First-principles data

Compound & Space group & Functional & Result \\
\hline
rhombohedral TiAgB & R3m, rhombohedral & DFT-r2SCAN & ΔH$_{f}$ -0.51 eV/atom \\
monoclinic FrCuAu$_{2}$S$_{2}$ & C2/m, monoclinic & r²SCAN+rVV10 shifted to the HSE06 gap & static refractive index n(0) 2.35; ε$_{∞}$ 5.51; refractive index n (λ = 589 nm) 2.53; long-wavelength refractive-index anisotropy 0.309; optical anisotropy Δn (589 nm) 0.437; photon energy hν at the 1 per micron onset of direct absorption 2.71 eV \\
trigonal Rb$_{3}$MnCr$_{2}$Cl$_{9}$ & P$\bar{3}$m1, trigonal & DFT-HSE06 & computed energy gap 1.45 eV \\
orthorhombic lithium manganese phosphate & Cmcm, orthorhombic & r²SCAN+U & density of states effective mass for electrons 0.52 m_0; CB effective density of states at 300 K 9.5e+18 cm^-3; E(next same-spin CB) − E(lowest CB) 0.65 eV; valence-band hole effective mass 5.2 m_0; m*$_{DOS}$,h 9.7 m_0; effective density of states for holes at T = 300 K 7.6e+20 cm^-3 \\
Rb2Pt(H2O2)(CN)4 & C2/c & DFT-r2SCAN & E$_{hull}$ 309 meV atom⁻¹; cohesion energy 4.83 eV/atom; theoretical density 3.34 g/cm^3; formation energy E$_{f}$ calculated with spin–orbit coupling (SOC) -0.346 eV/atom \\
rhombohedral Sr$_{3}$Ir$_{2}$O$_{9}$ & R$\bar{3}$c, rhombohedral & DFT-r2SCAN & electron band mass 8.20 m_0 \\
tetragonal ScMg$_{2}$Rh & I4/mmm, tetragonal & DFT-r2SCAN & nearest-neighbour Sc–Rh distance 2.69 Å; nearest-neighbour Mg–Rh distance 2.76 Å; d$_{NN}$(Mg–Mg) 3.16 Å \\
orthorhombic NaV$_{2}$O$_{4}$ & Pmmn, orthorhombic & r²SCAN+U & density of states effective mass for electrons 2.3 m_0; CB effective density of states at 300 K 8.8e+19 cm^-3; E(next same-spin CB) − E(lowest CB) 0.00 eV; exchange splitting between the conduction band minima of the two spin channels 0.81 eV; valence-band hole effective mass 1.7 m_0; m*$_{DOS}$,h 1.4 m_0 \\
tetragonal La$_{2}$MgNi$_{4}$Si$_{3}$ & P$\bar{4}$m2, tetragonal & DFT-r2SCAN & nearest-neighbour Ni–Si distance 2.36 Å; nearest-neighbour Mg–Ni distance 2.48 Å; nearest-neighbour La–Ni distance 3.14 Å \\
triclinic Y$_{5}$Co$_{2}$O$_{12}$ & P1, triclinic & r²SCAN+U & B/G ratio 2.12; speed of longitudinal sound waves 7.17 km s⁻¹; v$_{t}$ 3.86 km s⁻¹; mean sound speed 4.31 km s⁻¹; Debye characteristic temperature 554 K; κ$_{L}$,min 1.5 W/mK \\
tetragonal BaCa$_{2}$Ag$_{2}$ & I4/mmm, tetragonal & DFT-r2SCAN & imaginary dielectric function ε$_{2}$ (interband only) at 0.5 eV 65; imaginary dielectric function ε$_{2}$ (interband only) at 0.75 eV 44; imaginary dielectric function ε$_{2}$ (interband only) at 1 eV 34; imaginary dielectric function ε$_{2}$ (interband only) at 1.25 eV 30; imaginary dielectric function ε$_{2}$ (interband only) at 1.5 eV 15; imaginary dielectric function ε$_{2}$ (interband only) at 2 eV 5.4 \\
monoclinic Ca$_{3}$In$_{2}$Cl$_{8}$ & C2/m, monoclinic & r²SCAN with spin–orbit coupling & valence-band spin splitting 0.00 meV; valence-band spin-splitting strength α$_{v}$ 0.00 eV Å; conduction-band spin splitting 0.00 meV; conduction-band spin-splitting coefficient α 0.00 eV Å \\
orthorhombic Ta$_{2}$Nb$_{3}$W & Cmmm, orthorhombic & DFT-r2SCAN & Drude plasma frequency 7.11 eV; √⟨v_F²⟩ 5.51 ×10⁵ m/s; ρλ 5.76 ×10⁻¹⁶ Ω m²; ω$_{p}$,min 6.69 eV; maximum plasma frequency 7.82 eV; figure of merit ρλ along the optimal transport axis 4.81 ×10⁻¹⁶ Ω m² \\
cubic Rb$_{2}$CeNpS$_{6}$ & Fm$\bar{3}$m, cubic & r²SCAN+rVV10 shifted to the HSE06 gap & direct contribution to the absorption coefficient at 589 nm 17 per μm; ideal solar cell efficiency for a 0.5 μm thick absorber with direct absorption only 25.4 % \\
monoclinic yttrium sulfide & P2$_{1}$/m, monoclinic & DFT-r2SCAN & atomic volume 23.2 Å3/atom \\
monoclinic K$_{2}$TiSb$_{2}$S$_{6}$ & C2/m, monoclinic & r²SCAN+rVV10 & computed minimum direct band gap with spin-orbit coupling 0.74 eV \\
triclinic Sm$_{3}$AuO$_{6}$ & P$\bar{1}$, triclinic & DFT-r2SCAN & hole effective mass at 7° from the normal to the ab plane 1.5 m_0; effective mass of holes at 5° to the b-axis 1.8 m_0; hole effective mass at 5 degrees from the crystallographic a direction 4.6 m_0 \\
rhombohedral Ni$_{3}$Zn$_{3}$Ga & R$\bar{3}$m, rhombohedral & DFT-r2SCAN & nearest-neighbour Ni–Ga distance 2.44 Å; nearest-neighbour Ni–Zn distance 2.44 Å \\
Ba2YTiO6 & Fm-3m & DFT-r2SCAN & intensity reflection coefficient at 450 nm 11 %; intensity reflection coefficient at 550 nm 10 %; intensity reflection coefficient at 633 nm 9 %; intensity reflection coefficient at 650 nm 9 % \\
cubic Mg$_{3}$Ir$_{2}$Ga & Fd$\bar{3}$m, cubic & DFT-r2SCAN & Drude plasma frequency 2.89 eV; √⟨v_F²⟩ 4.11 ×10⁵ m/s; ρλ 26.1 ×10⁻¹⁶ Ω m² \\
Ca4AcO(BO3)3 & Cm & DFT-r2SCAN & energy separation between the two highest valence bands 0.29 eV \\
CaLaCu2 & Fm-3m & DFT-r2SCAN & intensity reflection coefficient at 450 nm 45 %; intensity reflection coefficient at 550 nm 46 %; intensity reflection coefficient at 633 nm 36 %; intensity reflection coefficient at 650 nm 39 % \\
CuCd3Cl8 & C2/m & r²SCAN+rVV10 & atomic volume 23.7 Å3/atom \\
AcCoN3 & C2/m & DFT-HSE06 & computed lowest direct bandgap 1.81 eV; computed band gap including spin-orbit coupling 1.60 eV; computed minimum direct band gap with spin-orbit coupling 1.80 eV \\